Task: estimate the DD-PBE0 on HSE06 geometries result for interstitial Os in diamond cubic Si (space group Fd-3m) (charge -1, spin 1/2, about D2d symmetry, nucleus: Si with 4 Si at 2.30 to 2.39 Å and 1 Os at 2.46 Å, 2.46 Å from the atom with the most spin, mean of 4 alike).
Answer: atomic spin population (Voronoi partitioning) 0.075 electrons